crystal	space group	case	method	remark	result
monoclinic InGaZnO4	P2/m	oxygen-site sulfur (S_{O}), cation-ordered structure, O site coordinated by 2 Ga + 2 Zn, average distance 2.03 Å, total magnetic moment 0 μB for q = +2 and 1 μB for q = +1, metastable configuration for q = +2	r2SCAN	one charge is never the lowest (negative U); one charge would lose its carrier to a band; from an extrapolated curve; such values missed their lab check	reorganisation energy λ for q = +2, starting at the q = +1 equilibrium geometry 0.76 eV; reorganisation energy λ for q = +1, starting at the q = +2 equilibrium geometry 3.07 eV
α-GaN	-	gallium-site niobium (Nb_{Ga}), total magnetic moment 1 μB for q = +1 and 2 μB for q = 0	DD-r²SCAN	such values missed their lab check	reorganisation energy λ for q = +1, starting at the q = 0 equilibrium geometry 0.66 eV; S (q = +1, from the q = 0 geometry) 11; ħΩ (charge +1, +1/0 configuration coordinate) 54 meV; reorganisation energy λ for q = 0, starting at the q = +1 equilibrium geometry 0.63 eV; S (q = 0, from the q = +1 geometry) 11; ħΩ (charge 0, +1/0 configuration coordinate) 50 meV
low quartz (SiO2)	-	silicon-site magnesium (Mg_{Si}), total magnetic moment 1 μB for q = +1 and 0 μB for q = 0	HISS	it has rearranged away from the named sites; the same atoms are lower as another defect; such values missed their lab check	reorganisation energy λ for q = +1, starting at the q = 0 equilibrium geometry 1.59 eV; S (q = +1, from the q = 0 geometry) 44; ħΩ (charge +1, +1/0 configuration coordinate) 31 meV; reorganisation energy λ for q = 0, starting at the q = +1 equilibrium geometry 1.78 eV; S (q = 0, from the q = +1 geometry) 43; ħΩ (charge 0, +1/0 configuration coordinate) 36 meV
o-HfO2	Pca2_1	missing hafnium atom (v_{Hf}), total magnetic moment 1 μB for q = -1 and 0 μB for q = -2	DD-r²SCAN	such values missed their lab check	reorganisation energy λ for q = -1, starting at the q = -2 equilibrium geometry 1.53 eV; S (q = -1, from the q = -2 geometry) 39; ħΩ (charge -1, -1/-2 configuration coordinate) 35 meV; reorganisation energy λ for q = -2, starting at the q = -1 equilibrium geometry 1.65 eV; S (q = -2, from the q = -1 geometry) 40; ħΩ (charge -2, -1/-2 configuration coordinate) 37 meV
β-Si3N4	-	silicon-site palladium (Pd_{Si}), total magnetic moment 1 μB for q = +1 and 2 μB for q = 0	HSE06	the spin is unsure; such values missed their lab check	reorganisation energy λ for q = +1, starting at the q = 0 equilibrium geometry 0.57 eV; S (q = +1, from the q = 0 geometry) 13; ħΩ (charge +1, +1/0 configuration coordinate) 33 meV; reorganisation energy λ for q = 0, starting at the q = +1 equilibrium geometry 0.63 eV; S (q = 0, from the q = +1 geometry) 13; ħΩ (charge 0, +1/0 configuration coordinate) 36 meV
4H-SiC	-	interstitial hydrogen atom (H_{i}), μ_tot(q = 0) = 1 μB, μ_tot(q = -1) = 0 μB, q = -1 in a metastable atomic configuration	DD-r²SCAN	one charge is never the lowest (negative U); such values missed their lab check	reorganisation energy λ for q = 0, starting at the q = -1 equilibrium geometry 0.65 eV; S (q = 0, from the q = -1 geometry) 9.8; ħΩ (charge 0, 0/-1 configuration coordinate) 62 meV; reorganisation energy λ for q = -1, starting at the q = 0 equilibrium geometry 0.73 eV; S (q = -1, from the q = 0 geometry) 10; ħΩ (charge -1, 0/-1 configuration coordinate) 69 meV
diamond cubic Si	Fd-3m	platinum–tin complex (Pt_{Si}–Sn_{Si}), total magnetic moment 0 μB for q = +2 and 1 μB for q = +1	HSE06	such values missed their lab check	reorganisation energy λ for q = +2, starting at the q = +1 equilibrium geometry 0.13 eV; S (q = +2, from the q = +1 geometry) 9.6; ħΩ (charge +2, +2/+1 configuration coordinate) 13 meV; reorganisation energy λ for q = +1, starting at the q = +2 equilibrium geometry 0.14 eV; S (q = +1, from the q = +2 geometry) 11; ħΩ (charge +1, +2/+1 configuration coordinate) 14 meV
2H-AlN	-	aluminum-site calcium (Ca_{Al}), total magnetic moment 1 μB for q = 0 and 0 μB for q = -1	DD-r²SCAN	such values missed their lab check	reorganisation energy λ for q = 0, starting at the q = -1 equilibrium geometry 0.82 eV; S (q = 0, from the q = -1 geometry) 14; ħΩ (charge 0, 0/-1 configuration coordinate) 49 meV; reorganisation energy λ for q = -1, starting at the q = 0 equilibrium geometry 0.90 eV; S (q = -1, from the q = 0 geometry) 15; ħΩ (charge -1, 0/-1 configuration coordinate) 53 meV
alpha-Al2O3	R-3c	interstitial Rh, net spin 0 μB at charge -1 and 1 μB at charge -2	r2SCAN	the same atoms are lower as another defect; from an extrapolated curve; such values missed their lab check	reorganisation energy λ for q = -2, starting at the q = -1 equilibrium geometry 1.50 eV; S (q = -2, from the q = -1 geometry) 41
monoclinic ZrO2	-	zirconium-site osmium (Os_{Zr}), total magnetic moment 1 μB for q = -1 and 0 μB for q = -2	HISS	such values missed their lab check	reorganisation energy λ for q = -1, starting at the q = -2 equilibrium geometry 1.23 eV; S (q = -1, from the q = -2 geometry) 35; ħΩ (charge -1, -1/-2 configuration coordinate) 30 meV; reorganisation energy λ for q = -2, starting at the q = -1 equilibrium geometry 0.99 eV; S (q = -2, from the q = -1 geometry) 32; ħΩ (charge -2, -1/-2 configuration coordinate) 25 meV
cubic C	Fd-3m	substitutional copper (Cu_{C}), total magnetic moment 2 μB for q = -1 and 1 μB for q = -2	r2SCAN	such values missed their lab check	reorganisation energy λ for q = -1, starting at the q = -2 equilibrium geometry 0.14 eV; S (q = -1, from the q = -2 geometry) 3.0; ħΩ (charge -1, -1/-2 configuration coordinate) 48 meV; reorganisation energy λ for q = -2, starting at the q = -1 equilibrium geometry 0.13 eV; S (q = -2, from the q = -1 geometry) 2.7; ħΩ (charge -2, -1/-2 configuration coordinate) 49 meV
beta-Ga2O3	-	oxygen-site arsenic (As_{O}), O site surrounded by 4 Ga atoms averaging 2.01 Å away, m_tot(q = +3) = 0 μB, m_tot(q = +2) = 1 μB, q = +2 not in its ground-state configuration	DD-r²SCAN	it has rearranged away from the named sites; one charge is never the lowest (negative U); from an extrapolated curve; such values missed their lab check	reorganisation energy λ for q = +2, starting at the q = +3 equilibrium geometry 1.95 eV; S (q = +2, from the q = +3 geometry) 51